Computed values

[r2SCAN meta-GGA] amorphous In-Ga-Zn oxide (In:Ga:Zn = 3:2:1), O atom (bonded to 1 In, 1 Ga and 2 Zn; 3.88 Å from the defect) at interstitial H (charge +1; as a hydroxyl; nearest metals In at 2.5 Å, Zn at 2.5 Å, Zn at 2.8 Å, In at 2.9 Å and In at 3.0 Å) (remark: such values missed their lab check; a learned potential made the glass): electric quadrupole coupling constant C_Q of the O-17 nucleus = -3.52 MHz, EFG tensor asymmetry = 0.33
[DFT (PBEsol)] α-cristobalite SiO₂(101) surface with 4.9 single silanol groups per nm², band of the umbrella of CH3 bonded to N (4 modes per cell) at the reacting site after the step O-Mo(NMe2)3* → O-MoH(NMe2)2* + MeN=CH2 (earlier: Mo(NMe2)4 binds at O-H and loses NMe2 as HNMe2), 1.6 nm² cell (remark: not checked against measurements; the product may have lower forms; rough, from few k-points): IR intensity per cell summed over both in-plane directions = 17 km/mol
[RPBE on rescaled r2SCAN geometries] cubic tungsten mononitride in Pm3̄m, Ar bound to the W vacancy (remark: not checked against measurements; the lowest interstitial has a host atom off its site, which may take a high barrier to reach; in the undisturbed crystal it would dissolve less, bind to vacancies much more strongly and perhaps move faster; the small cell strains the interstitial, raising its energy): common logarithm of the vacancy content per matrix atom that puts half of the Ar in Ar–vacancy complexes at 100 °C = -75.2, common logarithm of the vacancy content per matrix atom that puts half of the Ar in Ar–vacancy complexes at 400 °C = -41.8, common logarithm of the vacancy content per matrix atom that puts half of the Ar in Ar–vacancy complexes at 800 °C = -26.3
[rev-vdW-DF2] Ru(0001) + 1/4 ML O (hcp hollows, 2×2), band of the Ru-O stretch of O bonded to four Ru (one mode per cell) at the reacting site after the step RuCp2 → Ru(C5H5)* + C5H5*, 1.0 nm² cell (remark: another conformer than in r2SCAN+rVV10; the product may have lower forms): bond length averaged over the stretching bonds = 2.055 Å
[one-shot HSE06 on r2SCAN+rVV10 orbitals and geometries] Pca2_1 ZrO₂ (001) slab in vacuum (6 cation layers), polar axis c, 1×2 cell, with 2 × (OH⁻ added on the positive face and H⁺ added on the negative face), doped with 1 Ba for Zr and 1 O vacancy per 53 Å² cell, dopants in the outermost cation layer at the polarization's positive face (remark: not checked against measurements; includes a lasting rearrangement of the host; sensitive to the arrangement of H; the k-mesh can miss a band edge): ionization potential (IP) on the positive-polarization side = 7.51 eV, E_vac − E_VBM at the negative polar surface = 6.30 eV, χ (P⁺ surface) = 2.51 eV, E_ea (negatively polarised face) = 1.30 eV, theoretical band gap (counting any surface states) = 5.0 eV
[PBEsol ΔSCF on r2SCAN+rVV10 geometries] clean β-Si₃N₄(0001) surface, Si atom (in H6NSi3; bonded to 2 H and N, and to N of the surface; Si-N 1.76 Å, Si-surface N 1.78 Å; one of 2 alike) of reacted trisilylamine (split into H6NSi3 (on N and Si) and 3 × H (on Si)), coverage 0.67 per nm² (remark: not checked against measurements; the surface is metastable, as it has a lower form; other products may be lower): ΔE_B(Si 2p3/2) relative to gaseous SiH₃(NSi₂H₆) (reference Si bound to 3 H and N) = 0.22 eV
[harmonic transition-state theory on optB88-vdW//rev-vdW-DF2] reaction Sc(MeCp)3* → Sc(cyclo[C(CH2)CHCHCHCH])(MeCp)2* + H* on Sc/Si-terminated ScSi(010) (axes c < a < b) (remark: the same calculation in rev-vdW-DF2 missed its lab check on barriers; an adsorbate's ring lies on the surface, and has nearly left its metal): base-10 logarithm of the per-site reverse rate constant in s⁻¹ at 300 °C and unit coverages = -4.6
[r2SCAN molecular dynamics] Sb2Te3, recoiling Sb atom, tetradymite structure, bonded to 6 Te, 140-atom cell at 0 K, at r2SCAN+rVV10's lattice, kicked about 3° off [10-10], 42° from pointing at a bonded neighbour, on a line that passes 2.1 Å from the Te atom 2.4 Å ahead, one trajectory after a recoil of 9.95 eV: time at which the potential energy reaches its maximum = 282.9 fs, PKA displacement at the potential energy maximum = 3.34 Å, shortest Sb-Sb interatomic distance in the supercell during the trajectory = 2.74 Å, minimum Sb–Te distance reached in the cell = 2.40 Å, shortest Te-Te interatomic distance in the supercell during the trajectory = 3.02 Å
[r2SCAN on HSE06 geometries] alpha-gallium mononitride, manganese dopant on a gallium site next to a magnesium dopant on a gallium site, charge +1, spin 1, about Cs symmetry, nucleus: Ga with 4 N at 1.92 to 2.04 Å, 3.2 Å from the atom with the most spin, mean of 2 alike: ⁶⁹Ga quadrupolar coupling constant C_Q = 25.5 MHz, ∫(ρ↑ − ρ↓) dV over the atom's Voronoi cell = 0.009 electrons
[ωB97X-D3(BJ)] bimolecular gas-phase insertion step SiHCl + SiF₄ → SiHClFSiF₃: length of the reacting Si–F bond in the first reactant = 1.57 Å, Si–F Mayer bond order in the first reactant (reacting bond) = 1.20, Hirshfeld charge q_Si in reactant 1 = 0.69 e
[DD-PBE0 on HSE06 geometries] wurtzite AlN in P63mc, S on N's site next to Zr on Al's site, charge -1, spin 1/2, about C1 symmetry, nucleus: Al with 3 N at 1.85 to 1.87 Å and 1 S at 2.18 Å, 3.77 Å from the atom with the most spin (remark: the ground state is unsure): aluminum-27 nuclear quadrupole coupling eQV_zz/h = 7.74 MHz, ∫(ρ↑ − ρ↓) dV over the atom's Voronoi cell = 0.013 electrons
[HSE06 hybrid DFT] O-site N near the a-HfO₂/a-InGa₃Zn₂O₈ interface, 2.3 Å into the amorphous InGa3Zn2O8 from interface 1, at a site bonded to 2 Ga + 1 In (remark: one site in one model; the glass itself may hold the carrier; includes a wider rearrangement of the stack; not converged with the cell's size; its depth differs with its charge; this method missed its lab check): E(+4/+1) − E_V, with E_V of amorphous InGa₃Zn₂O₈ = 2.31 eV, separation between the amorphous InGa₃Zn₂O₈ conduction-band edge and the +4/+1 trap level, E_C − E_t = 0.55 eV, E(+4/+1) − E_V, with E_V of amorphous HfO₂ = 1.82 eV, separation between the amorphous HfO₂ conduction-band edge and the +4/+1 trap level, E_C − E_t = 3.74 eV
[RPBE//r2SCAN+rVV10] uncovered monoclinic WO₃ (001), etch step *W + *OH + HF(g) → *W-F + H2O(g) (HF turning OH into H2O; once the site has reacted with 1 HF), 1.08 nm² cell (remark: not checked against measurements; a better way to the gas may need less): desorption energy (E_des) of the gas-phase product = 1.45 eV
[r2SCAN meta-GGA] zincite (zinc monoxide), zinc vacancy defect next to an indium dopant on a zinc site, net spin 1 μB at charge 0 and 0 μB at charge -1 (remark: such values missed their lab check): spectral width of the emission at T = 0 K (e⁻ capture, initial q = 0) = 0.31 eV
[r2SCAN+rVV10] vacancy-compensated Lu-doped Pca2₁ ZrO₂, Lu on 6.25% of cation sites and vacancies on 1.56% of O sites, (111) film at +2% biaxial strain, one quasi-random Zr30Lu2O63 cell, uniform polarization reversal with the polar and spacer layers swapping roles (remark: not checked against measurements): energy barrier for polarization reversal = 17.5 meV per formula unit, energy of the polarization-reversed state with respect to the starting state, for a fixed dopant arrangement = 7.2 meV per formula unit, ½ΔP on switching, c-axis component = 41.7 μC cm⁻², out-of-plane spontaneous polarisation = 23.7 μC cm⁻²
[harmonic transition-state theory on optB88-vdW//rev-vdW-DF2] reaction Cu(hfac)(cod)* → Cu(cyclo[CCH2CH2CHCHCH2CH2CH])(hfac)* + H* on Al-terminated θ-CuAl2(001) precovered with 1.6 hfac per nm², 1.83 nm² cell, cod: 1,5-cyclooctadiene, hfac: hexafluoroacetylacetonate (remark: the same calculation in rev-vdW-DF2 missed its lab check on clean surfaces' barriers; the surface itself rearranges; the layer rearranges into a higher form than its reference, and a lower one may exist; an adsorbed state may be short-lived; it may split as it lands; the barrier may be far too high, as the path may not begin at the reactant's lowest pose; may be too fast, as any rise to the separated fragments isn't counted): log10 of the forward rate coefficient in s⁻¹ at 200 °C = -3.0, log10 of the forward rate coefficient in s⁻¹ at 300 °C = -0.3, log10 of the forward rate coefficient in s⁻¹ at 400 °C = 1.6
[HSE06 on r2SCAN+rVV10 geometries] wz-Al₀.₇₅Sc₀.₂₅N:Mg,Si with 2.08% Mg and 2.08% Si as percentages of all cation sites, stress-free, one quasi-random Al34Sc12SiMgN48 cell, lowest unconstrained path found for polarization reversal in 48 formula units: theoretical band gap (at the transition state) = 4.2 eV
[r2SCAN+rVV10] short-circuited TiN(111)/Pca2_1-Hf₀.₅Zr₀.₅O₂(001)/TiN(111) heterostructure with each electrode terminated by its Ti plane, 8 cation planes thick, ordered alloy, rock-salt TiN strained to fit the film, abrupt single-domain model, polarization counted from cubic fluorite, with Ta in place of the metal of the electrode's first plane at its top interface, polarized away from the top interface, at the interface that the polarization points toward (remark: not checked against measurements; the film became distorted at an interface; the film reconstructed here): height of the first electrode layer above the film's outermost cations = 2.63 Å, rumpling of the electrode's first atomic plane = 0.24 Å, Bader charge summed over the near half of the electrode, per interface area = 5.50 e/nm², Bader atomic charge averaged over the film's outermost O atoms = -1.41 e, max. height of film O above the film's terminating cation layer = 1.55 Å
[DFT-LDA] BaZrO₃-based perovskite alloy with 1 In on the Zr sublattice and 1 F on the O sublattice per 8 formula units, lowest arrangement found, stress-free, space group Pm, pseudocubic axes a ≤ b ≤ c (remark: not checked against measurements; includes local shifts around the defects): average a-axis polar displacement of zirconium atoms = 0.001 Å, site-averaged Zr polar displacement δ_b = 0.020 Å, mean polar displacement Δ_Zr along c = 0.000 Å
[HSE06 ΔSCF on r2SCAN geometries] zincblende Si₀.₅Ge₀.₅, phosphorus dopant on a germanium site next to a gallium dopant on a silicon site, an ordered alloy, charge 0, atom: Ga with 3 Ge at 2.42 to 2.43 Å and 1 P at 2.44 Å, part of the defect (remark: such values missed their lab check, which had only other elements; one k-point can split like atoms by about 0.3 eV): Ga 2p core-level binding energy shift relative to substitutional Ga on the Si site in charge state -1 = 0.67 eV
[HSE06 hybrid DFT] zircon-type hafnium(IV) silicate, silicon antisite on the hafnium site next to a silicon antisite on the hafnium site, charge +2, spin 1, about C1 symmetry, nucleus: O with 1 Si at 1.59 Å and 1 Hf at 2.08 Å, 3.07 Å from the atom with the most spin: smallest-magnitude principal value of the ¹⁷O hyperfine tensor = -9.05 MHz, ¹⁷O A-tensor eigenvalue of intermediate magnitude = -10.4 MHz, largest-magnitude principal value of the ¹⁷O hyperfine tensor = -15.9 MHz, core contribution to the ¹⁷O Fermi contact term = 1.83 MHz
[LAK on r2SCAN geometries] a-In-Zn-O (cation ratio In:Zn = 1:3), nearest metal to an H on metal at an O vacancy holding one H (charge +1) (remark: such values missed their lab check; a learned potential made the glass; some sites aren't minima in HSE06; some sites include a lasting rearrangement of the glass): mean abs(C_Q) of ⁶⁷Zn for 20 sites with Zn as that atom = 17.9 MHz, smallest absolute ⁶⁷Zn quadrupole coupling constant C_Q among 20 sites occupied by Zn = 9.5 MHz, largest absolute ⁶⁷Zn quadrupole coupling constant C_Q among 20 sites occupied by Zn = 39.3 MHz, SD (1σ) of abs(C_Q) for ⁶⁷Zn over 20 Zn sites = 6.6 MHz
[G0W0@ωB97X-D3(BJ)//ωB97X-D3(BJ)] gaseous SnF3(OH), name: trifluoro(hydroxo)tin (remark: not checked against measurements): ionization energy of occupied level 8, counted from the highest, degenerate levels grouped = 32.1 eV, ionization energy of occupied level 9, counted from the highest, degenerate levels grouped = 36.7 eV
[CCSD(T)//ωB97X-D3(BJ)] the gas-phase protolysis WH2Cl3 + H2 → WH3Cl2 + HCl (remark: the same calculation in ωB97M-V missed its lab check on activation energies; a structure keeps a stray imaginary mode; strong spin-orbit coupling is left out; its basis overbinds saddles with such heavy atoms, so the barrier is probably too low): ΔH‡(298 K) relative to separated reactants on the doublet surface = 93.8 kJ/mol
[HSE06 hybrid DFT] cubic ordered ZnSe₀.₂₅S₀.₇₅ in P4̄3m, fluorine dopant on a selenium site, an ordered alloy (remark: this method missed its lab check): highest stable charge q = 1 e, lower limit of the stable charge states = -1 e
[r2SCAN meta-GGA] cubic metallic silver in Fm3̄m, vacancy-mediated rhodium diffusion, on Ag's site, paired with a vacancy of Ag (remark: not checked against measurements): migration barrier in all three dimensions = 1.27 eV, peak energy of the highest impurity–vacancy exchange step, measured from the most strongly bound impurity–vacancy pair = 1.27 eV, E_b(solute–vacancy), with E_b > 0 for attraction = 0.02 eV
[harmonic transition-state theory on RPBE//rev-vdW-DF2] the reaction IrF6* + Si* → IrF5* + SiF* on Ir(211) precovered with 3.7 Si per nm², 1.09 nm² cell (remark: it may split as it lands; only an estimate, as no saddle converged; may be too fast, as any rise to the separated fragments isn't counted): log10 of the forward rate constant in s⁻¹ at 200 °C, per site at unit coverages = 7.3, log10 of the forward rate constant in s⁻¹ at 300 °C, per site at unit coverages = 8.2, log10 of the forward rate constant in s⁻¹ at 400 °C, per site at unit coverages = 8.8
[ωB97X-D3(BJ)] protolytic elimination of HCl from WO(OH)₂Cl₂ + H₂O to form WO(OH)₃Cl in the gas phase: new W–O bond length in the first product = 1.89 Å, BO_Mayer(W–O) of the new bond in product 1 = 1.12, Hirshfeld partial charge on the W atom of the first product = 0.86 e, new H–Cl bond length in the second product = 1.28 Å, Mayer bond order of the second product's new hydrogen–chlorine bond = 0.99
[LAK on r2SCAN geometries] amorphous Ga-Zn oxide (Ga:Zn = 2:1), Ga atom (bonded to 4 O; 3.05 Å from the defect) at an O vacancy (charge +2; the missing O was bonded to 2 Ga and 1 Zn; nearest metals Ga at 2.0 Å, Ga at 2.4 Å, Zn at 2.9 Å, Ga at 3.0 Å and Zn at 3.7 Å) (remark: such values missed their lab check; a learned potential made the glass; includes a lasting rearrangement of the glass): ⁷¹Ga C_Q = -14.4 MHz
[r2SCAN meta-GGA] Cl on O's site in amorphous In-Ga-Zn oxide (In:Ga:Zn = 4:1:1), charge +1, as a chloride ion, with Cl bonded to In at 2.53 Å, In at 2.63 Å, In at 2.74 Å, In at 2.81 Å (remark: a learned potential made the glass): harmonic frequency of the defect's highest localized mode with the host clamped = 273 cm^-1, Bader charge of that Cl = -0.66 e
[PBEsol on HSE06 geometries] 4H-SiC in P63mc, Mg on Si's site next to interstitial C, 4H polytype, charge -1, spin 1/2, on the quasi-cubic site of Si, about Cs symmetry: total carbon spin population = 0.73 electrons, total magnesium spin population = 0.00 electrons, total silicon spin population = 0.26 electrons
[RPBE on rescaled rev-vdW-DF2 geometries] iodine replacing one silicon atom in the outermost layer of the (0001) surface of Ti₅Si₃ terminated by silicon and titanium, I relaxes off the site (remark: the same calculation in rev-vdW-DF2 missed its lab check on pure metals): incorporation energy of I in place of Si (I supplied by gaseous HI minus ½ H₂, displaced atom going to crystalline Si) = -0.53 eV